compound  case  theory  remark  minimum N–F distance [angstrom]  mean bond-vector change far from the dopant atoms [angstrom]
slab model of the monoclinic ZrO2 (-111) surface (P21/c, free-standing, 6 cation layers)  bare, doped with 1 N for O and 1 F for O per 44 Å² cell, dopants in the outermost cation layer  r2SCAN+rVV10  not checked against measurements  4.12  0.00